| compound | symmetry | system | method | result |
|---|---|---|---|---|
| tungsten titanium oxide (WTiO4) | Pnc2 | ε = -2.4% along [100], all other strain components zero | PBEsol | mean distance to the nearest neighbour 1.931 Å; shortest distance from O to its first shell of neighbours 1.916 Å; longest distance from O to its first shell of neighbours 2.054 Å |
| GeVCSn | P3m1 | on the lattice of GeTaCSn | PBEsol | mean distance to the nearest neighbour 2.150 Å; mean distance from the V site to its first shell of neighbours 1.910 Å |
| HfSiO4 | I41/a | fixed HfGeO4 cell | PBE | mean distance to the nearest neighbour 1.779 Å; mean distance from the Si site to its 4 nearest neighbours 1.694 Å |
| WAsI | P-6m2 | fixed WPI cell | rev-vdW-DF2 | mean distance to the nearest neighbour 2.662 Å; mean distance from the As site to its 3 nearest neighbours 2.540 Å |